Simulation summary

Task: estimate the r2SCAN+rVV10 result for KLiMg2As2 (P4/nmm).
Answer: enthalpy of formation -0.9 eV per atom

Q: What does DFT (r2SCAN) give for WSiB (Pnma)?
A: The enthalpy of formation is 0.0 eV per atom.

Q: What does r2SCAN+rVV10 give for MgNiP2S6 (C2/m)?
A: The enthalpy of formation is -0.7 eV per atom.

Q: What does DFT (r2SCAN) give for La2AlCrO6 (Fm-3m)?
A: The enthalpy of formation is -3.4 eV per atom.

Q: What does DFT-PBE give for LiCrS2 (R-3m)?
A: The enthalpy of formation is -1.0 eV per atom.

Task: estimate the DFT (r2SCAN) result for LiTi2S4 (P-3m1).
Answer: enthalpy of formation -1.6 eV per atom

Task: estimate the DFT (r2SCAN) result for Cu2CdS2 (C222).
Answer: enthalpy of formation -0.4 eV per atom

Task: estimate the DFT-PBE result for Ag8Te5Se3 (P1).
Answer: enthalpy of formation 0.0 eV per atom

Task: estimate the r2SCAN+rVV10 result for Cs3Zn4Sb5O18 (P-62c).
Answer: enthalpy of formation -1.7 eV per atom

Q: What does DFT (r2SCAN) give for La2InGa2 (P4/mbm)?
A: The enthalpy of formation is -0.7 eV per atom.

Task: estimate the DFT (r2SCAN) result for CsRbS (P6_3/mmc).
Answer: enthalpy of formation -1.2 eV per atom

Q: What does DFT (r2SCAN) give for NbGa2 (Cmmm)?
A: The enthalpy of formation is -0.3 eV per atom.

Q: What does DFT (r2SCAN) give for Ti2MoSi6 (C222)?
A: The enthalpy of formation is -0.5 eV per atom.

Q: What does DFT (r2SCAN) give for W6Ni8Be15 (Fm-3m)?
A: The enthalpy of formation is -0.3 eV per atom.

Task: estimate the r2SCAN+U result for Sr2MnO2Cl2 (I4/mmm).
Answer: enthalpy of formation -2.7 eV per atom

Task: estimate the DFT-PBE result for Cs4EuSi2Te6 (P1).
Answer: enthalpy of formation -0.9 eV per atom

Task: estimate the r2SCAN+rVV10 result for BaLa2S4 (C2/m).
Answer: enthalpy of formation -2.4 eV per atom

Q: What does DFT (r2SCAN) give for Pd3PtPb2Bi2 (Cm)?
A: The enthalpy of formation is -0.3 eV per atom.

Q: What does r2SCAN+rVV10 give for Cs3AgAu2Sb2 (C2/m)?
A: The enthalpy of formation is -0.5 eV per atom.

Q: What does DFT-PBE give for Y2MgAs2 (P4/mbm)?
A: The enthalpy of formation is -1.1 eV per atom.

Task: estimate the DFT (r2SCAN) result for SrCaPd (Pnma).
Answer: enthalpy of formation -0.5 eV per atom

Q: What does DFT (r2SCAN) give for Ta3Co8Si3 (Fm-3m)?
A: The enthalpy of formation is -0.4 eV per atom.

Task: estimate the DFT (r2SCAN) result for MnCo4P (P4/nmm).
Answer: enthalpy of formation -0.2 eV per atom

Task: estimate the DFT (r2SCAN) result for Ce3Tl5 (Cmcm).
Answer: enthalpy of formation -0.4 eV per atom